1. CrNi₂Cu (space group P4/mmm): r2SCAN elastic constant (C11) 305 GPa, elastic constant (C12) 70.0 GPa, elastic constant (C13) 150 GPa, elastic constant (C33) 271 GPa, elastic constant (C44) 139 GPa, elastic constant (C66) 54.5 GPa
2. Hf₂Ti₃In₂ (space group C2/m): r2SCAN elastic constant (C44) 65.8 GPa, elastic constant (C55) 50.6 GPa, elastic constant (C66) 72.6 GPa, elastic constant (C15) 15.8 GPa, elastic constant (C25) -8.8 GPa, elastic constant (C35) -16.9 GPa
3. LaNi₂Zn₁₀ (space group Fmmm): r2SCAN elastic constant (C11) 181 GPa, elastic constant (C12) 63.3 GPa, elastic constant (C13) 58.7 GPa, elastic constant (C22) 156 GPa, elastic constant (C23) 79.2 GPa, elastic constant (C33) 137 GPa
4. CdC₂O₂N₂H₆I₂ (space group P1̄): r2SCAN+rVV10 elastic constant (C45) -1.6 GPa, elastic constant (C46) -0.7 GPa, elastic constant (C56) 3.2 GPa
5. LaRhBi (space group P6̄2m): r2SCAN elastic constant (C11) 129 GPa, elastic constant (C12) 77.5 GPa, elastic constant (C13) 69.6 GPa, elastic constant (C33) 135 GPa, elastic constant (C44) 40.7 GPa
6. K₄Cu₄OCl₁₀ (space group C2/c): r2SCAN elastic constant (C46) 0.5 GPa
7. NiCu₃ (space group Pmmn): r2SCAN elastic constant (C44) 63.6 GPa, elastic constant (C55) 48.2 GPa, elastic constant (C66) 56.3 GPa
8. InPSe₂S₂ (space group C2): r2SCAN+rVV10 elastic constant (C44) 20.4 GPa, elastic constant (C55) 16.1 GPa, elastic constant (C66) 23.2 GPa, elastic constant (C15) -3.6 GPa, elastic constant (C25) -1.3 GPa, elastic constant (C35) -2.0 GPa
9. Mg8Cu2Au (space group C2/m): r2SCAN elastic constant (C11) 78.2 GPa, elastic constant (C12) 28.9 GPa, elastic constant (C13) 37.3 GPa, elastic constant (C22) 101 GPa, elastic constant (C23) 44.4 GPa, elastic constant (C33) 102 GPa
10. Ta2V3Si (space group R-3m): r2SCAN elastic constant (C11) 283 GPa, elastic constant (C12) 150 GPa, elastic constant (C13) 157 GPa, elastic constant (C33) 392 GPa, elastic constant (C44) 107 GPa, elastic constant (C14) 12.2 GPa
11. Ba₃HfZr₂O₉ (space group P3̄m1): r2SCAN elastic constant (C11) 299 GPa, elastic constant (C12) 94.8 GPa, elastic constant (C13) 104 GPa, elastic constant (C33) 291 GPa, elastic constant (C44) 111 GPa, elastic constant (C14) -12.4 GPa
12. Sn(SCN)F (space group Pnma): r2SCAN+rVV10 elastic constant (C11) 29.4 GPa, elastic constant (C12) 14.6 GPa, elastic constant (C13) 16.6 GPa, elastic constant (C22) 48.3 GPa, elastic constant (C23) 8.4 GPa, elastic constant (C33) 18.2 GPa